Computed values

V_Ba^{0} (12-fold site) in RhBa6Sb2 (P31m) (27-atom host supercell, chemical potentials taken from the elemental phases) was studied in vdW-DF3-opt1 (remark: doubtful: it includes the strain energy of another functional's geometry), where its E_form equals 0.64 eV.
Within DFT-HSE06, Ca_Zn^{0} (site 2 of 2) in Bi3Zn2Ca2 (P-1) (28-atom host supercell, chemical potentials taken from the elemental phases) (remark: doubtful: it includes the strain energy of another functional's geometry) is found to have an E_form of -0.69 eV.
Within DFT-r2SCAN, Ge_Si^{0} (site 2 of 4) in SnSi2Ge3 (Pm) (24-atom host supercell, chemical potentials taken from the elemental phases) (remark: doubtful: it includes the strain energy of another functional's geometry) is found to have an E_form of -0.02 eV.
Within SCAN, Na_i^{0} in Ni3Ba2NaO6 (Fmmm) (24-atom host supercell, chemical potentials taken from the elemental phases) (remark: doubtful: it includes the strain energy of another functional's geometry) is found to have an E_form of -0.08 eV.
N_C^{0} (site 1 of 4) in NbHf6C4N3 (Cm) (42-atom host supercell, chemical potentials taken from the elemental phases) was studied in DFT-PBEsol (remark: doubtful), where its E_form equals -1.97 eV.
Within DFT-PBEsol, O_i^{0} in Ca2SrBa9 (P4/mmm) (24-atom host supercell, chemical potentials taken from the elemental phases) (remark: doubtful: two programs disagree under PBEsol) is found to have an E_form of -5.08 eV.
Within DFT-r2SCAN, N_i^{0} in Zn4Pt2Rh (I4/mmm) (28-atom host supercell, chemical potentials taken from the elemental phases) is found to have an E_form of 2.48 eV.
V_Se^{0} (site 2 of 4) in Mo2WNbSe8 (Imm2) (24-atom host supercell, chemical potentials taken from the elemental phases) was studied in DFT-r2SCAN (remark: doubtful: it includes the strain energy of another functional's geometry), where its E_form equals 3.19 eV.
V_Bi^{0} (next to 4 Bi, 4 Ca and 4 Sn) in Bi2Sn2Ca (Cmcm) (30-atom host supercell, chemical potentials taken from the elemental phases) was studied in MS-B86bl (remark: doubtful: it includes the strain energy of another functional's geometry), where its E_form equals 0.86 eV.
Within MACE-MPA-0 (machine-learned potential), V_Cd^{0} (site 4 of 6) in Cd6STe5 (P3m1) (36-atom host supercell, chemical potentials taken from the elemental phases) is found to have an E_form of 1.81 eV.
Within PET-OMat-S (machine-learned potential), a neutral Ba vacancy in BaIr2Sn2 (I4/mmm) (25-atom cell, from the pure elements) is found to have an E_form of 2.58 eV.
V_Ge^{0} (site 2 of 3) in Au3NiLa2Ge4 (P-4m2) (30-atom host supercell, chemical potentials taken from the elemental phases) was studied in DFT-PBEsol, where its E_form equals 0.73 eV.
Within DFT-HSE06, P_i^{0} in Mo2P3 (P-6m2) (35-atom host supercell, P-rich regime) (remark: doubtful: it includes the strain energy of another functional's geometry) is found to have an E_form of 4.94 eV.
Within DFT-HSE06, V_In^{0} (next to 11 In and 1 Sr) in In8Sr (I4/mmm) (27-atom host supercell, In-rich regime) (remark: doubtful: it includes the strain energy of another functional's geometry) is found to have an E_form of 0.16 eV.
Within rVV10, V_Se^{0} (site 4 of 5) in Sn2ZrHf2Se10 (P-3m1) (45-atom host supercell, chemical potentials taken from the elemental phases) is found to have an E_form of 3.00 eV.
V_Se^{0} (site 5 of 7) in ordered Cd0.875Hg0.125Se0.875Te0.125 (Cm) (32-atom host supercell, chemical potentials taken from the elemental phases) was studied in DFT-HSE06 (remark: doubtful: it includes the strain energy of another functional's geometry), where its E_form equals 3.11 eV.
Ga_Zr^{0} in GaZrSe (P4/nmm) (24-atom host supercell, chemical potentials taken from the elemental phases) was studied in r²SCAN+SOC (remark: doubtful: it includes the strain energy of another functional's geometry), where its E_form equals 3.50 eV.
V_Mo^{0} (site 3 of 3) in ordered W0.5Mo1.5N (P-4m2) (24-atom host supercell, chemical potentials taken from the elemental phases) was studied in DFT-r2SCAN, where its E_form equals 0.89 eV.
Within r²SCAN+SOC, V_As^{0} (site 4 of 5) in Al3Ga3NAs5 (Pm) (24-atom host supercell, chemical potentials taken from the elemental phases) (remark: doubtful: it includes the strain energy of another functional's geometry) is found to have an E_form of 3.18 eV.
Mg_i^{0} in Ni2MgO5 (C222_1) (32-atom host supercell, chemical potentials taken from the elemental phases) was studied in DFT-r2SCAN, where its E_form equals -4.06 eV.
V_Rh^{0} in Al5Rh2Hf (I4/mmm) (40-atom host supercell, chemical potentials taken from the elemental phases) was studied in MACE-MPA-0 (machine-learned potential), where its E_form equals 2.05 eV.
B_i^{0} in Bi9La2Ca (P4/mmm) (24-atom host supercell, chemical potentials taken from the elemental phases) was studied in BEEF-vdW (remark: doubtful: it includes the strain energy of another functional's geometry), where its E_form equals 2.52 eV.
Within DFT-r2SCAN, a neutral Nb-on-Mo antisite in NbMoPt2Al4 (Pmm2) (32-atom cell, from the pure elements) (remark: doubtful: a reported test of magnetic order or of stability may not show what is said of it) is found to have an E_form of -0.66 eV.
Au_In^{0} in ordered TiPdAuIn0.5Al0.5 (P-4m2) (32-atom host supercell, chemical potentials taken from the elemental phases) was studied in DFT-HSE06 (remark: doubtful: it includes the strain energy of another functional's geometry), where its E_form equals 0.47 eV.